Relaxed structures from a DFT study of one H2 molecule in amorphous ZrSiO4

They can include metastable forms, forms that only their symmetry keeps from distorting, and reference structures, such as a clean host or a free molecule. Many lattices were held, and may come from another functional. Learned potentials proposed many of the starting structures, and made any amorphous part.

A cell of the film with one added H2 (2 H, 72 O, 18 Si and 18 Zr atoms), relaxed in r2SCAN+rVV10:
110
Lattice="10.8465 -0.001 -0.0939 0.0028 11.5066 -0.1715 -0.0939 -0.1767 11.2405" pbc="T T T"
O 1.137 6.217 -0.103
Zr 10.654 0.57 0.073
O 8.884 3.491 0.108
Si 5.482 2.285 0.219
Si 2.223 7.443 0.324
O 6.224 6.47 0.43
O 9.251 8.35 0.375
O 6.602 1.145 0.505
O 8.2 10.507 0.577
O 3.525 6.573 0.722
O 9.04 5.852 0.955
O 9.188 1.283 1.275
Si 4.994 7.059 1.255
O 4.934 8.673 1.263
Si 7.795 0.497 1.369
Si 8.861 4.291 1.518
O 1.303 7.968 1.545
Zr 2.932 1.266 1.571
O 4.915 2.863 1.641
Si 8.893 9.39 1.587
O 2.043 3.05 1.658
Zr 0.116 6.154 1.882
O 3.599 10.893 1.903
O 0.83 0.757 2.076
O 7.421 4.171 2.162
O 10.291 4.22 2.303
O 10.216 10.171 2.27
Si 4.238 9.539 2.474
O 5.068 6.391 2.767
O 8.036 8.774 2.785
O 7.45 0.167 2.893
Zr 5.555 4.303 2.98
O 10.311 7.474 3.058
H 6.866 2.496 3.21
O 1.575 5.691 3.192
O 3.156 8.5 3.193
Si 0.113 -0.006 3.295
Zr 1.833 3.619 3.496
Zr 1.067 8.821 3.523
H 6.292 2.173 3.575
O 5.34 9.676 3.609
O 2.998 1.787 3.785
O 3.655 4.52 3.858
O 1.279 10.744 3.934
O 9.972 0.898 4.081
Zr 3.324 6.568 4.161
O 8.393 5.813 4.29
Zr 6.609 10.922 4.348
Zr 8.836 7.744 4.436
O 5.341 0.905 4.507
O 8.609 3.112 4.785
O 6.275 4.36 4.774
O 10.39 9.132 4.99
Si 3.921 1.407 5.098
Si 7.836 4.531 5.124
O 1.645 7.602 5.059
Si 9.113 1.641 5.222
O 0.892 3.062 5.193
O 7.56 9.06 5.354
O 7.974 0.633 5.819
O 4.221 2.799 5.926
O 3.985 6.71 5.959
O 3.481 0.31 6.193
O 9.727 7.046 6.402
O 5.836 10.475 6.402
O 9.957 1.807 6.633
Zr 0.444 8.282 6.629
Si 0.39 2.926 6.715
O 7.944 4.902 6.687
Si 6.937 9.357 6.807
O 10.604 4.331 7.077
Si 4.445 3.302 7.44
O 6.333 8.078 7.552
O 2.248 8.482 7.697
O 1.407 2.319 7.772
O 6.025 3.544 7.821
O 3.651 4.642 7.783
Zr 9.315 5.646 7.812
Zr 3.348 6.606 7.832
O 8.075 10.025 7.779
Zr 4.51 -0.018 7.907
Zr 8.19 0.655 8.025
O 10.729 9.432 8.139
O 6.379 0.811 8.435
O 4.013 2.047 8.406
O 1.379 6.094 8.558
O 2.595 11.361 8.593
O 8.354 2.781 8.937
O 4.855 9.822 8.917
Si 5.648 8.428 9.034
Si 6.89 3.676 9.155
O 4.662 7.157 9.219
O 9.162 7.286 9.159
Zr 1.683 9.741 9.261
O 7.594 5.141 9.37
Zr 2.258 1.894 9.523
O 10.324 4.597 9.632
Zr 9.145 9.364 9.594
O 9.096 0.006 9.713
Si 1.101 5.071 9.768
O 10.749 2.046 10.027
Si 9.605 3.152 10
O 6.953 8.472 10.034
O 2.061 3.852 10.056
O 6.046 3.209 10.454
O 2.429 8.374 10.488
Zr 7.844 6.703 10.748
O 0.043 9.97 10.663
O 3.986 1.451 10.962
O 1.718 0.553 11.068

A cell of the film (72 O, 18 Si and 18 Zr atoms), relaxed in r2SCAN+rVV10:
108
Lattice="10.8465 -0.001 -0.0939 0.0028 11.5066 -0.1715 -0.0939 -0.1767 11.2405" pbc="T T T"
Zr 10.681 0.565 0.064
O 8.935 3.477 0.127
Si 5.527 2.237 0.235
Si 2.248 7.485 0.348
O 6.239 6.479 0.444
O 9.309 8.315 0.376
O 6.648 1.09 0.459
O 8.224 10.479 0.617
O 3.559 6.642 0.772
O 8.992 5.814 1.021
O 9.225 1.26 1.278
Si 5.042 7.075 1.313
Si 7.827 0.482 1.374
O 5.044 8.686 1.396
Zr 2.955 1.246 1.578
O 2.047 3.021 1.613
Si 8.879 4.232 1.563
O 1.312 7.993 1.566
Si 8.921 9.347 1.596
O 4.993 2.746 1.704
Zr 0.099 6.18 1.857
O 3.568 10.856 1.88
O 0.855 0.708 2.073
O 7.46 3.975 2.227
O 10.338 4.214 2.314
O 10.224 10.125 2.317
Si 4.252 9.561 2.536
O 8.044 8.668 2.737
O 5.123 6.346 2.799
O 7.448 0.234 2.904
Zr 5.565 4.252 2.981
O 1.592 5.701 3.135
O 10.332 7.436 3.103
O 3.203 8.474 3.24
Si 0.147 -0.05 3.302
Zr 1.778 3.628 3.436
Zr 1.092 8.778 3.57
O 5.274 9.895 3.704
O 2.969 1.818 3.789
O 3.646 4.489 3.798
O 1.313 10.704 3.946
O 10.027 0.873 4.095
Zr 3.344 6.52 4.163
O 8.295 5.813 4.285
O 5.425 1.305 4.45
Zr 8.811 7.74 4.438
Zr 6.526 11.198 4.387
O 8.699 3.113 4.753
O 6.298 4.156 4.753
O 10.427 9.085 5.03
Si 3.952 1.58 5.091
Si 7.841 4.477 5.101
O 1.671 7.535 5.098
Si 9.182 1.65 5.222
O 0.905 3.116 5.191
O 7.587 9.125 5.3
O 8.013 0.686 5.837
O 4.096 2.955 5.981
O 4.028 6.637 5.958
O 3.65 0.398 6.146
O 9.695 7.011 6.406
O 5.906 10.566 6.416
O 10.017 1.811 6.638
Si 0.431 2.949 6.719
O 7.943 4.843 6.667
Zr 0.453 8.207 6.659
Si 6.994 9.414 6.76
O 10.623 4.334 7.114
Si 4.433 3.362 7.501
O 6.366 8.145 7.514
O 2.282 8.507 7.695
O 1.466 2.348 7.763
O 6.027 3.557 7.849
Zr 9.288 5.619 7.812
Zr 3.382 6.651 7.835
O 8.135 10.048 7.757
Zr 4.557 0.035 7.923
O 3.679 4.696 7.932
Zr 8.233 0.673 8.044
O 10.759 9.401 8.148
O 4.038 2.075 8.437
O 6.426 0.857 8.47
O 1.388 6.136 8.548
O 2.617 -0.124 8.73
O 8.382 2.801 8.949
O 4.913 9.872 8.919
Si 5.702 8.474 9.009
Si 6.901 3.667 9.181
O 4.708 7.213 9.201
O 9.174 7.263 9.16
Zr 1.715 9.763 9.256
O 7.593 5.14 9.386
Zr 2.272 1.914 9.535
Zr 9.18 9.346 9.579
O 9.118 -0.003 9.73
O 10.338 4.627 9.658
Si 1.116 5.11 9.761
Si 9.641 3.166 10.01
O 7.002 8.481 10.02
O -0.07 2.049 10.101
O 2.053 3.874 10.057
O 6.077 3.197 10.494
O 2.464 8.413 10.507
O 0.065 9.965 10.661
Zr 7.861 6.697 10.765
O 4.01 1.453 10.976
O 1.745 0.537 11.05
O 1.08 6.081 11.135

A cell of the film with one added H2 (2 H, 72 O, 18 Si and 18 Zr atoms), relaxed in r2SCAN+rVV10:
110
Lattice="10.8453 0.2097 0.1719 0.2125 11.2093 -0.0007 0.1742 0.0019 11.5786" pbc="T T T"
O 3.634 1.153 0.198
Zr 3.891 7.88 0.251
O 3.185 9.71 0.403
O 1.197 0.592 0.622
O 9.451 0.929 0.583
Zr 10.333 5.328 0.819
Si 2.915 11.248 0.865
Zr 7.113 10.063 0.976
O 5.989 8.457 1.148
O 6.782 0.92 1.218
O 10.128 7.315 1.228
O 10.864 9.948 1.332
Si 10.662 0.355 1.493
O 1.204 4.933 1.516
O 7.845 5.419 1.68
O 5.051 2.538 1.95
Zr 6.149 6.59 1.918
O 4.076 6.921 2.047
Si 10.159 8.684 2.042
O 8.633 9.186 2.43
O 3.12 11.139 2.478
O 9.912 4.519 2.784
O 10.457 0.899 3.002
Si 8.316 4.557 2.987
Zr 6.366 1.307 3.107
Si 4.421 3.476 3.105
O 6.498 10.486 3.122
O 7.55 3.135 3.206
O 2.838 3.375 3.242
O 5.13 4.955 3.171
Zr 1.135 4.386 3.412
O 11.001 8.51 3.439
O 3.627 8.764 3.803
Si 3.154 10.279 3.83
O 6.166 7.472 3.945
Zr 4.089 6.874 4.169
O 7.938 0.754 4.356
O 5.173 2.659 4.403
O 7.884 5.312 4.374
O 2.336 5.783 4.372
Zr 8 9.891 4.39
O 1.655 10.204 4.515
O 0.13 2.901 4.567
Si 0.408 9.177 4.605
O 4.135 11.241 4.721
Zr 9.842 1.359 4.869
O 10.002 10.397 5.073
Zr 6.648 3.829 5.219
O 10.665 5.842 5.344
O 8.814 7.977 5.355
O 8.544 2.985 5.718
O 5.615 5.448 5.731
Zr 6.949 6.961 5.801
O 0.478 8.011 5.772
Si 3.552 0.564 6.186
O 2.462 1.774 6.169
Si 9.906 7.088 6.211
O 3.504 7.227 6.171
O 7.195 9.969 6.171
Zr 10.075 4.076 6.353
Zr 1.751 6.263 6.358
O 1.404 4.15 6.643
O 4.864 1.161 6.903
O 10.475 1.608 6.946
O 8.61 6.017 6.86
O 3.153 10.495 6.948
Si 2.243 2.927 7.303
O 6.348 3.29 7.252
O 5.965 7.698 7.28
O 7.727 0.857 7.687
O 10.676 6.783 7.732
Si 7.48 10.509 7.676
Si 5.067 2.456 7.855
O 3.71 3.338 7.852
O 9.357 3.869 8.243
O 2.418 6.124 8.239
Zr 4.281 7.263 8.22
Si 0.213 1.18 8.28
O 8.723 9.732 8.373
Si 2.569 10.228 8.437
O 1.355 2.325 8.515
O 6.109 10.298 8.479
O 2.474 8.624 8.59
O 1.133 10.963 8.57
Zr 7.813 2.539 8.674
Zr 9.014 5.815 9.053
O 4.962 5.689 9.164
O 5.691 2.011 9.268
O 3.719 10.823 9.432
O 9.878 1.633 9.572
Zr 1.177 7.139 9.564
O 8.318 7.533 9.63
O 7.361 4.802 9.726
Si 9.08 8.97 9.773
Si 5.172 10.127 9.762
O 4.881 8.51 9.915
O 10.674 8.776 9.878
O 10.611 5.9 10.337
Si 5.866 5.132 10.38
H 2.146 3.623 10.466
O 7.794 2.195 10.695
H 2.558 4.145 10.807
O 2.491 7.049 11.016
O 5.939 10.771 11.032
Si 9.379 2.109 11.109
O 5.351 3.817 11.135
O 8.541 9.709 11.098
Zr 5.6 1.88 11.455
O 5.792 6.297 11.53
O 9.948 3.518 11.585

A cell of the film with one added H2 (2 H, 72 O, 18 Si and 18 Zr atoms), relaxed in r2SCAN+rVV10:
110
Lattice="10.8453 0.2097 0.1719 0.2125 11.2093 -0.0007 0.1742 0.0019 11.5786" pbc="T T T"
O 3.545 1.159 0.194
Zr 4.024 7.83 0.32
O 3.223 9.646 0.397
O 9.486 1.001 0.469
O 1.177 0.342 0.847
Zr 10.463 5.256 0.786
Zr 7.157 10.289 0.781
Si 2.964 11.169 0.915
O 5.935 8.773 0.974
O 6.791 1.102 1.141
O 10.242 7.266 1.081
O 1.307 4.859 1.546
H 2.003 7.264 1.543
O 10.337 10.016 1.512
Si 10.524 0.387 1.559
O 7.857 5.54 1.878
O 4.937 2.481 2.046
Zr 6.587 7.141 1.956
H 2.245 7.78 2.033
Si 9.997 8.525 2.028
O 4.596 6.839 2.147
O 8.375 8.627 2.39
O 3.418 11.051 2.479
O 9.96 4.489 2.716
O 6.678 10.522 2.928
O 10.266 1.07 2.992
Zr 6.434 1.345 3.092
Si 8.382 4.563 3.055
O 7.542 3.166 3.223
Si 4.304 3.256 3.31
O 2.715 3.193 3.418
O 10.906 8.375 3.38
Zr 1.138 4.385 3.483
O 4.992 4.694 3.656
O 3.71 8.621 3.801
Si 3.262 10.146 3.806
O 6.38 7.631 4.079
O 1.67 10.122 4.243
O 2.413 5.793 4.341
Zr 4.303 6.718 4.25
Zr 7.977 9.812 4.347
O 7.836 0.68 4.489
O 5.182 2.397 4.497
Si 0.412 9.145 4.46
O 8.153 5.158 4.579
O 10.773 3.182 4.784
O 9.988 10.361 4.844
O 4.135 11.076 4.827
Zr 9.722 1.356 4.945
Zr 6.505 3.889 5.204
O 10.693 5.989 5.288
O 8.891 8.059 5.396
O 0.561 8.1 5.726
O 8.359 2.891 5.839
O 5.773 5.646 5.788
O 2.411 1.832 5.987
Zr 7.031 7.192 6.034
O 7.132 9.801 6.143
Si 3.425 0.565 6.18
Zr 9.772 4.285 6.161
O 3.618 7.158 6.221
Si 10.018 7.221 6.232
Zr 1.812 6.282 6.337
O 1.288 4.206 6.525
O 10.425 1.193 6.887
O 8.686 6.174 6.939
O 4.671 1.129 7.032
O 2.859 10.597 6.952
Si 2.104 2.951 7.141
O 6.172 3.304 7.193
O 5.995 7.725 7.532
O 7.614 0.814 7.637
Si 7.444 10.449 7.628
O 10.79 6.893 7.727
O 3.55 3.394 7.756
Si 4.897 2.501 7.861
O 9.308 3.895 8.106
Si 0.148 1.065 8.225
O 2.439 6.086 8.234
O 1.24 2.272 8.321
O 8.733 9.672 8.259
Zr 4.276 7.215 8.36
Zr 7.726 2.553 8.532
Si 2.503 10.236 8.485
O 6.097 10.258 8.461
O 2.496 8.623 8.585
O 1.082 10.942 8.802
Zr 9.112 5.773 9.082
O 5.565 2.17 9.284
O 5.006 5.688 9.334
O 3.713 10.824 9.403
O 9.794 1.665 9.453
Zr 1.24 7.141 9.555
O 8.418 7.505 9.623
O 7.439 4.834 9.746
Si 9.135 8.963 9.684
Si 5.16 10.149 9.749
O 10.721 8.782 9.866
O 4.901 8.543 9.986
O 10.749 5.848 10.313
Si 6.018 5.235 10.519
O 7.737 2.208 10.565
O 2.705 6.997 10.884
O 8.55 9.784 10.939
O 5.941 10.929 10.946
Si 9.319 2.148 10.986
O 5.485 3.946 11.326
Zr 5.51 1.986 11.466
O 9.885 3.565 11.472
O 6.107 6.476 11.573

A cell of the film with one added H2 (2 H, 72 O, 18 Si and 18 Zr atoms), relaxed in r2SCAN+rVV10:
110
Lattice="10.8453 0.2097 0.1719 0.2125 11.2093 -0.0007 0.1742 0.0019 11.5786" pbc="T T T"
O 3.623 1.151 0.233
Zr 3.895 7.847 0.246
O 3.223 9.685 0.421
O 1.18 0.503 0.56
O 9.444 0.923 0.586
Zr 10.323 5.344 0.81
Si 2.909 11.217 0.862
Zr 7.099 10.062 0.979
O 5.983 8.454 1.148
O 6.781 0.922 1.209
O 10.074 7.307 1.232
O 10.829 9.903 1.296
Si 10.65 0.302 1.469
O 1.213 5.002 1.491
H 1.144 2.727 1.735
O 7.843 5.413 1.678
O 5.076 2.559 1.95
Zr 6.16 6.594 1.93
O 4.081 6.903 2.05
Si 10.128 8.668 2.05
H 0.792 2.338 2.273
O 8.609 9.179 2.444
O 3.051 11.138 2.483
O 9.922 4.557 2.783
O 10.461 0.827 2.993
Si 8.327 4.568 2.989
Zr 6.393 1.321 3.101
Si 4.471 3.498 3.116
O 6.493 10.501 3.125
O 7.587 3.134 3.207
O 5.188 4.969 3.185
O 2.898 3.434 3.285
Zr 1.147 4.377 3.372
O 10.984 8.515 3.44
O 3.612 8.768 3.792
Si 3.127 10.28 3.835
O 6.161 7.486 3.955
Zr 4.079 6.882 4.166
O 7.949 0.75 4.359
O 5.212 2.66 4.404
O 7.892 5.32 4.376
O 2.321 5.8 4.361
Zr 7.986 9.889 4.4
O 1.64 10.195 4.542
O 0.128 2.886 4.551
Si 0.392 9.169 4.615
O 4.113 11.245 4.715
Zr 9.849 1.343 4.872
O 9.989 10.387 5.097
Zr 6.671 3.836 5.231
O 10.658 5.832 5.355
O 8.808 7.975 5.362
O 8.551 2.974 5.725
O 5.624 5.446 5.75
Zr 6.939 6.969 5.811
O 0.47 7.999 5.775
Si 3.554 0.562 6.187
O 2.46 1.767 6.188
Si 9.896 7.079 6.218
O 3.499 7.225 6.167
O 7.179 9.97 6.177
Zr 1.746 6.256 6.349
Zr 10.089 4.06 6.352
O 1.411 4.143 6.642
O 4.871 1.164 6.891
O 10.483 1.617 6.949
O 8.598 6.017 6.868
O 3.17 10.491 6.957
Si 2.247 2.926 7.317
O 6.355 3.289 7.261
O 5.956 7.712 7.286
O 7.731 0.849 7.694
O 10.669 6.779 7.737
Si 7.469 10.506 7.683
Si 5.074 2.45 7.856
O 3.716 3.332 7.865
O 9.358 3.866 8.242
O 2.413 6.122 8.233
Zr 4.273 7.264 8.219
Si 0.217 1.189 8.287
O 8.704 9.716 8.378
Si 2.568 10.229 8.439
O 1.355 2.337 8.533
O 6.096 10.306 8.485
O 2.468 8.626 8.587
O 1.135 10.97 8.564
Zr 7.817 2.534 8.679
Zr 9.008 5.81 9.051
O 4.963 5.697 9.166
O 5.694 1.994 9.268
O 3.708 10.82 9.448
O 9.878 1.633 9.578
Zr 1.168 7.143 9.551
O 8.314 7.522 9.646
O 7.357 4.796 9.73
Si 9.068 8.964 9.78
Si 5.164 10.123 9.769
O 4.879 8.505 9.916
O 10.663 8.777 9.878
O 10.613 5.895 10.333
Si 5.86 5.126 10.38
O 7.796 2.206 10.703
O 2.482 7.048 11.002
O 5.928 10.774 11.037
Si 9.38 2.109 11.116
O 5.324 3.807 11.114
O 8.526 9.707 11.101
Zr 5.59 1.876 11.455
O 5.793 6.283 11.54
O 9.965 3.51 11.6

A cell of the film with one added H2 (2 H, 72 O, 18 Si and 18 Zr atoms), relaxed in r2SCAN+rVV10:
110
Lattice="10.8453 0.2097 0.1719 0.2125 11.2093 -0.0007 0.1742 0.0019 11.5786" pbc="T T T"
O 3.653 1.165 0.235
Zr 3.911 7.889 0.287
O 3.212 9.721 0.444
O 1.214 0.596 0.648
O 9.47 0.933 0.605
Zr 10.355 5.329 0.844
Si 2.934 11.259 0.9
Zr 7.133 10.071 1.007
O 6.804 0.93 1.247
O 6.005 8.468 1.185
O 10.161 7.315 1.264
O 10.878 9.952 1.358
Si 10.679 0.358 1.518
O 1.229 4.9 1.531
O 7.858 5.427 1.71
O 5.072 2.545 1.985
Zr 6.167 6.6 1.951
O 4.096 6.919 2.077
Si 10.181 8.687 2.073
O 8.652 9.184 2.462
O 3.128 11.154 2.515
O 9.93 4.544 2.816
O 10.471 0.902 3.027
Si 8.334 4.571 3.019
Zr 6.391 1.318 3.139
Si 4.442 3.481 3.142
O 7.576 3.145 3.237
O 5.152 4.959 3.213
O 6.523 10.496 3.151
O 2.86 3.38 3.281
Zr 1.153 4.388 3.441
O 11.025 8.52 3.47
O 3.635 8.768 3.823
Si 3.169 10.286 3.861
O 6.177 7.484 3.981
Zr 4.104 6.881 4.201
O 7.957 0.761 4.393
O 5.197 2.662 4.437
O 7.897 5.327 4.404
O 2.347 5.794 4.398
Zr 8.02 9.896 4.422
O 0.144 2.91 4.591
Si 0.427 9.186 4.638
O 1.673 10.214 4.554
O 4.159 11.238 4.753
Zr 9.858 1.367 4.894
O 10.02 10.404 5.103
Zr 6.665 3.844 5.251
O 10.678 5.85 5.376
O 8.829 7.986 5.385
O 8.558 2.996 5.75
O 5.632 5.461 5.77
Zr 6.96 6.976 5.84
O 0.493 8.019 5.804
Si 3.573 0.569 6.214
O 2.482 1.778 6.189
Si 9.92 7.096 6.242
O 3.518 7.232 6.202
O 7.207 9.972 6.201
Zr 10.091 4.083 6.383
Zr 1.764 6.271 6.388
O 1.422 4.156 6.663
O 4.881 1.169 6.934
O 8.622 6.027 6.891
O 10.491 1.615 6.97
O 3.174 10.503 6.981
Si 2.258 2.931 7.321
O 6.363 3.301 7.282
O 5.976 7.708 7.32
O 7.738 0.865 7.713
Si 7.491 10.517 7.705
O 10.689 6.79 7.761
Si 5.081 2.466 7.884
O 3.723 3.347 7.875
Si 0.23 1.188 8.305
O 9.374 3.878 8.272
O 2.429 6.13 8.271
Zr 4.292 7.268 8.258
O 8.735 9.743 8.403
O 1.373 2.332 8.535
Si 2.585 10.236 8.468
O 6.121 10.308 8.51
O 2.49 8.632 8.619
O 1.148 10.97 8.596
Zr 7.827 2.548 8.699
Zr 9.029 5.824 9.081
O 4.971 5.692 9.203
O 5.702 2.025 9.299
O 3.732 10.829 9.468
O 9.895 1.641 9.596
Zr 1.192 7.15 9.598
O 8.334 7.542 9.657
O 7.377 4.814 9.752
Si 9.094 8.98 9.801
Si 5.187 10.135 9.795
O 4.896 8.517 9.949
O 10.688 8.786 9.904
H 2.487 4.015 10.289
Si 5.885 5.142 10.416
O 10.627 5.908 10.367
O 7.81 2.198 10.718
H 2.51 4.023 11.034
Si 9.395 2.113 11.133
O 2.5 7.076 11.054
O 8.557 9.715 11.129
O 5.956 10.778 11.064
O 5.388 3.826 11.18
Zr 5.621 1.888 11.487
O 9.959 3.523 11.615
O 5.814 6.311 11.561

A cell of the film with one added H2 (2 H, 72 O, 18 Si and 18 Zr atoms), relaxed in r2SCAN+rVV10:
110
Lattice="10.8453 0.2097 0.1719 0.2125 11.2093 -0.0007 0.1742 0.0019 11.5786" pbc="T T T"
O 3.516 1.108 0.221
Zr 4.146 7.773 0.294
O 9.613 1.161 0.5
O 3.378 9.58 0.478
Zr 7.29 10.296 0.76
O 1.165 0.031 0.911
H 3.819 4.679 0.874
Zr 10.286 5.368 0.857
O 6.144 8.711 0.934
H 3.107 4.87 1.005
O 10.195 7.416 0.999
Si 3 11.085 0.962
O 6.835 1.092 1.158
Si 10.507 0.408 1.611
O 1.141 5.069 1.634
O 9.923 10.158 1.61
O 8.047 5.548 1.85
O 4.941 2.455 2.027
Zr 6.662 7.126 2.008
Si 9.969 8.576 2.06
O 4.63 6.934 2.166
O 3.458 11.052 2.526
O 8.403 8.468 2.574
O 9.965 4.291 2.726
O 6.721 10.481 2.912
O 10.373 1.11 3.043
Zr 6.408 1.296 3.104
Si 8.405 4.492 3.053
O 0.219 8.297 3.095
O 7.479 3.16 3.206
O 2.718 3.248 3.346
Si 4.313 3.282 3.265
Zr 1.121 4.404 3.508
O 5.027 4.714 3.6
O 3.692 8.619 3.873
Si 3.292 10.153 3.855
O 6.375 7.608 4.112
Zr 4.303 6.724 4.252
O 1.713 10.187 4.33
O 2.44 5.786 4.381
Zr 8.011 9.803 4.357
O 7.873 0.685 4.453
O 5.155 2.416 4.48
Si 0.473 9.172 4.452
O 8.154 5.141 4.551
O 10.019 10.348 4.844
O 10.824 3.167 4.851
O 4.204 11.07 4.855
Zr 9.761 1.348 4.976
Zr 6.508 3.867 5.191
O 10.707 5.968 5.257
O 8.911 8.046 5.391
O 0.59 8.075 5.673
O 8.38 2.882 5.821
O 5.78 5.611 5.796
O 2.463 1.835 5.991
Zr 7.053 7.152 6.033
O 7.137 9.812 6.133
Si 3.47 0.565 6.197
Zr 9.777 4.279 6.166
Si 10.047 7.208 6.209
O 3.652 7.142 6.259
Zr 1.842 6.276 6.371
O 1.34 4.219 6.547
O 10.465 1.161 6.913
O 8.715 6.152 6.926
O 4.72 1.122 7.042
O 2.908 10.602 6.982
Si 2.151 2.955 7.146
O 6.209 3.291 7.202
O 6.039 7.703 7.54
O 7.67 0.805 7.631
Si 7.493 10.441 7.612
O 10.815 6.885 7.702
O 3.596 3.391 7.77
Si 4.937 2.49 7.874
O 9.344 3.883 8.105
Si 0.198 1.063 8.245
O 8.793 9.634 8.18
O 1.286 2.273 8.322
O 2.46 6.102 8.291
Zr 4.312 7.216 8.361
Zr 7.758 2.541 8.538
Si 2.56 10.237 8.517
O 6.175 10.254 8.49
O 2.557 8.624 8.625
O 1.146 10.954 8.842
Zr 9.169 5.766 9.085
O 5.595 2.133 9.293
O 5.006 5.714 9.422
O 3.78 10.808 9.433
O 9.849 1.689 9.467
Zr 1.289 7.149 9.635
O 8.468 7.505 9.612
Si 9.188 8.965 9.627
O 7.467 4.832 9.698
O 10.771 8.797 9.829
Si 5.229 10.135 9.768
O 4.981 8.525 9.984
O 10.764 5.893 10.356
Si 6.079 5.202 10.527
O 7.772 2.179 10.561
O 8.592 9.858 10.826
Si 9.356 2.224 10.975
O 2.684 7.059 11.024
O 5.987 10.912 10.984
O 5.599 3.874 11.301
O 9.822 3.694 11.402
Zr 5.52 1.924 11.478
O 6.181 6.39 11.639

A cell of the film with one added H2 (2 H, 72 O, 18 Si and 18 Zr atoms), relaxed in r2SCAN+rVV10:
110
Lattice="10.8453 0.2097 0.1719 0.2125 11.2093 -0.0007 0.1742 0.0019 11.5786" pbc="T T T"
O 3.441 1.145 0.187
Zr 4.063 7.801 0.223
O 3.295 9.608 0.425
O 9.53 1.254 0.592
O 1.08 0.051 0.815
Zr 10.3 5.404 0.843
Zr 7.181 10.262 0.779
Si 2.912 11.113 0.905
O 10.213 7.454 0.994
O 6.012 8.692 0.979
O 6.742 1.079 1.113
H 5.953 4.821 1.395
Si 10.462 0.435 1.623
O 1.178 4.99 1.561
O 9.855 10.196 1.636
O 8.182 5.643 1.864
Zr 6.583 7.032 1.918
O 4.906 2.518 2.044
O 4.484 6.822 2.029
Si 9.887 8.597 2.046
H 5.886 4.835 2.141
O 8.301 8.483 2.511
O 3.338 11.112 2.478
O 9.978 4.263 2.711
O 6.674 10.511 2.935
O 10.447 1.099 3.077
Zr 6.425 1.34 3.057
Si 8.429 4.53 3.055
O 7.452 3.226 3.153
O 10.941 8.524 3.293
O 2.659 3.133 3.38
Si 4.251 3.207 3.361
Zr 1.101 4.347 3.441
O 3.637 8.659 3.699
O 4.852 4.656 3.835
Si 3.213 10.188 3.788
O 6.233 7.342 4.017
Zr 4.131 6.756 4.079
O 2.305 5.795 4.286
O 1.66 10.168 4.317
O 7.93 0.743 4.352
Zr 8.021 9.871 4.351
O 5.162 2.318 4.49
Si 0.412 9.173 4.469
O 8.158 5.133 4.566
O 4.117 11.055 4.825
O 10.814 3.176 4.859
O 9.997 10.377 4.917
Zr 9.791 1.363 4.997
Zr 6.519 3.796 5.23
O 10.659 5.983 5.285
O 8.841 8.051 5.38
O 0.534 8.08 5.688
O 8.385 2.867 5.817
O 2.413 1.833 5.994
O 5.902 5.436 6.049
Zr 6.996 7.051 5.953
O 3.611 7.103 6.127
O 7.138 9.966 6.087
Si 3.397 0.54 6.176
Zr 9.77 4.289 6.173
Si 9.98 7.221 6.23
Zr 1.779 6.258 6.323
O 1.312 4.212 6.561
O 8.691 6.173 6.947
O 4.651 1.052 7.041
O 10.446 1.199 6.955
O 2.806 10.593 6.952
Si 2.128 2.948 7.161
O 6.199 3.148 7.208
O 5.96 7.823 7.353
Si 7.478 10.461 7.613
O 7.702 0.806 7.695
O 10.786 6.892 7.716
O 3.588 3.355 7.765
Si 4.899 2.409 7.878
O 9.329 3.879 8.107
O 2.445 6.132 8.22
Zr 4.283 7.258 8.235
O 8.733 9.591 8.189
Si 0.166 1.09 8.291
O 1.273 2.284 8.357
Si 2.502 10.247 8.5
O 6.151 10.279 8.477
Zr 7.735 2.554 8.568
O 2.515 8.634 8.591
O 1.099 10.964 8.869
Zr 9.136 5.748 9.093
O 5.534 2.069 9.31
O 4.983 5.762 9.282
O 3.737 10.825 9.388
O 9.829 1.715 9.53
O 7.394 4.787 9.623
Zr 1.245 7.158 9.575
O 8.417 7.473 9.636
Si 9.123 8.941 9.647
Si 5.182 10.148 9.733
O 10.712 8.794 9.833
O 4.929 8.534 9.916
O 10.748 5.904 10.34
Si 5.998 5.21 10.413
O 7.719 2.221 10.59
O 8.51 9.811 10.86
Si 9.298 2.273 11.015
O 2.625 7.035 10.984
O 5.903 10.898 10.985
O 5.43 3.924 11.213
O 9.739 3.767 11.384
Zr 5.431 1.951 11.46
O 6.166 6.413 11.51
